With HSE, we obtain for interstitial H in amorphous InGaZnO4 of low density (4.75 g/cm³) (Fermi level at the conduction band minimum, against ½H2) (remark: a learned potential made the glass; not checked against measurements) a SD over samples of the formation energy at the ground-state site, q = +1 of 0.19 eV and a sample-to-sample standard deviation of the defect formation energy at the lowest-energy site (q = -1, only hydride configurations counted at q = -1) of 0.15 eV.
Calculations on oxygen vacancy in amorphous indium–zinc oxide (In:Zn atomic ratio 1:5) (E_F at the CBM, referenced to ½O2) with HSE06 (relaxed in HSE06) (remark: a learned potential made the glass; not checked against measurements) yield a SD over samples of the formation energy at the ground-state site, q = +2 of 0.24 eV and a SD over samples of the formation energy at the ground-state site, q = 0 of 0.23 eV.
With r²SCAN, we obtain for interstitial H in amorphous In-Zn oxide (In:Zn = 1:2) (Fermi level at the conduction band minimum, against ½H2) (remark: a learned potential made the glass; not checked against measurements) a SD over samples of the formation energy at the ground-state site, q = +1 of 0.15 eV and a sample-to-sample standard deviation of the defect formation energy at the lowest-energy site (q = -1, only hydride configurations counted at q = -1) of 0.13 eV.
Calculations on H at an interstitial site in amorphous In-Ga-Zn oxide (In:Ga:Zn = 1:2:1 at. ratio) (E_F at the CBM, referenced to ½H2) with HISS (remark: a learned potential made the glass; not checked against measurements) yield a SD over samples of the formation energy at the ground-state site, q = +1 of 0.16 eV and a sample-to-sample standard deviation of the defect formation energy at the lowest-energy site (q = -1, only hydride configurations counted at q = -1) of 0.33 eV.
With r²SCAN, we obtain for oxygen vacancy (V_O) in amorphous indium gallium zinc oxide with In:Ga:Zn = 3:1:1 (E_F at the CBM, referenced to ½O2) (remark: a learned potential made the glass; not checked against measurements) a SD over samples of the formation energy at the ground-state site, q = +2 of 0.33 eV and a SD over samples of the formation energy at the ground-state site, q = 0 of 0.17 eV.
With HSE06 (relaxed in HSE06), we obtain for hydrogen interstitial defect in a-In-Ga-O, In/Ga = 3/1 (E_F at the CBM, referenced to ½H2) (remark: a learned potential made the glass; not checked against measurements) a SD over samples of the formation energy at the ground-state site, q = +1 of 0.16 eV and a sample-to-sample standard deviation of the defect formation energy at the lowest-energy site (q = -1, only hydride configurations counted at q = -1) of 0.17 eV.
Calculations on H at an interstitial site in amorphous In-Ga-Zn oxide (In:Ga:Zn = 10:1:1 at. ratio) (E_F at the CBM, referenced to ½H2) with HSE06 (relaxed in HSE06) (remark: a learned potential made the glass; not checked against measurements) yield a SD over samples of the formation energy at the ground-state site, q = +1 of 0.11 eV and a sample-to-sample standard deviation of the defect formation energy at the lowest-energy site (q = -1, only hydride configurations counted at q = -1) of 0.16 eV.
With HSE06 (relaxed in HSE06), we obtain for an O vacancy in amorphous In-Zn oxide (In:Zn = 1:3) (Fermi level at the conduction band minimum, against ½O2) (remark: a learned potential made the glass; not checked against measurements) a SD over samples of the formation energy at the ground-state site, q = +2 of 0.34 eV and a SD over samples of the formation energy at the ground-state site, q = 0 of 0.31 eV.
Calculations on interstitial H in amorphous In-Ga-Zn oxide (In:Ga:Zn = 1:4:1) (Fermi level at the conduction band minimum, against ½H2) with HSE06 (relaxed in HSE06) (remark: a learned potential made the glass; not checked against measurements) yield a SD over samples of the formation energy at the ground-state site, q = +1 of 0.18 eV and a sample-to-sample standard deviation of the defect formation energy at the lowest-energy site (q = -1, only hydride configurations counted at q = -1) of 0.27 eV.